Computed values

1. alpha-quartz O2Si, carbon replacing oxygen paired with interstitial potassium, total magnetic moment 2 μB for q = +1 and 1 μB for q = 0, metastable configuration at q = 0: HSE06 (remark: such energies were too low in their lab check) vertical photoluminescence energy for electron capture at charge +1 2.49 eV, vertical excitation energy from the defect level to the CBM, initial charge state 0 4.97 eV, vertical photoluminescence energy for hole capture at charge 0 2.86 eV, vertical optical ionization energy, hole to the valence band, initial charge state +1 5.33 eV
2. diamond cubic Si, substitutional gold paired with substitutional germanium, spin-polarized, total moment 2 μB at charge state +1 and 3 μB at charge state 0: HSE06 (remark: the spin is unsure; such energies were too low in their lab check) vertical photoluminescence energy for electron capture at charge +1 0.79 eV, vertical excitation energy from the defect level to the CBM, initial charge state 0 0.99 eV, vertical photoluminescence energy for hole capture at charge 0 0.15 eV, vertical optical ionization energy, hole to the valence band, initial charge state +1 0.35 eV
3. monoclinic HfO2 (P21/c, #14), lanthanum replacing hafnium paired with interstitial copper, spin-polarized, total moment 1 μB at charge state -1 and 0 μB at charge state -2: HISS (remark: one charge is never the lowest (negative U); the host also self-traps holes; such values missed their lab check) vertical photoluminescence energy for hole capture at charge -2 4.50 eV
4. cubic O3Y2, missing yttrium atom, Y site with 6 O ligands, mean bond length 2.28 Å, net spin moment 2 μB when the charge is +1 and 1 μB when it is 0: HISS (remark: the host also self-traps holes; such values missed their lab check) vertical photoluminescence energy for hole capture at charge 0 0.16 eV, vertical optical ionization energy, hole to the valence band, initial charge state +1 2.97 eV
5. beta-CSi, beryllium replacing silicon, spin-polarized, total moment 1 μB at charge state -1 and 0 μB at charge state -2: r2SCAN (remark: such energies were too low in their lab check) vertical photoluminescence energy for electron capture at charge -1 0.18 eV, vertical optical ionization energy, hole to the valence band, initial charge state -1 1.55 eV
6. rhombohedral perovskite AlLaO3, copper replacing aluminum, spin-polarized, total moment 0 μB at charge state +2 and 1 μB at charge state +1: HSE06 (remark: the spin is unsure; a lower electronic state was found; such energies were too low in their lab check) vertical photoluminescence energy for electron capture at charge +2 4.47 eV, vertical optical ionization energy, hole to the valence band, initial charge state +2 1.00 eV
7. β-Ga2O3, sulfur replacing oxygen paired with a missing gallium atom, Ga site: 4-fold O coordination, mean distance 1.84 Å, O site: 3-fold Ga coordination, mean distance 1.91 Å, net moment 1 μB (q = -2) and 0 μB (q = -3): HSE06 (remark: one charge is never the lowest (negative U); such energies were too low in their lab check) vertical photoluminescence energy for electron capture at charge -2 0.25 eV, vertical excitation energy from the defect level to the CBM, initial charge state -3 2.25 eV
8. alpha-Al2O3 (R-3c), interstitial Mo, net spin 2 μB at charge +2 and 1 μB at charge +1: HSE06 (remark: such energies were too low in their lab check) vertical photoluminescence energy for electron capture at charge +2 1.91 eV, vertical excitation energy from the defect level to the CBM, initial charge state +1 4.14 eV, vertical photoluminescence energy for hole capture at charge +1 3.97 eV, vertical optical ionization energy, hole to the valence band, initial charge state +2 6.21 eV
9. rutile O2Sn, gallium replacing tin, total magnetic moment 2 μB for q = +1 and 1 μB for q = 0, metastable configuration at q = 0: DD-r2SCAN (remark: such values missed their lab check) vertical photoluminescence energy for electron capture at charge +1 1.49 eV, vertical optical ionization energy, hole to the valence band, initial charge state +1 2.50 eV
10. monoclinic ZrO2 (P21/c), As on Zr's site, net spin 0 μB at charge +1 and 1 μB at charge 0: DD-r2SCAN (remark: one charge is never the lowest (negative U); such values missed their lab check) vertical photoluminescence energy for electron capture at charge +1 0.60 eV, vertical excitation energy from the defect level to the CBM, initial charge state 0 4.97 eV
11. ordered Hf0.5Zr0.5O2 (Pc, #7), silicon replacing hafnium paired with a missing oxygen atom, O site, 2 Hf + 1 Zr neighbours at a mean 2.11 Å, net moment 0 μB at charge +2 and 1 μB at charge +1: DD-r2SCAN (remark: one charge is never the lowest (negative U); the host also self-traps holes; such values missed their lab check) vertical photoluminescence energy for hole capture at charge +1 3.24 eV, vertical optical ionization energy, hole to the valence band, initial charge state +2 5.77 eV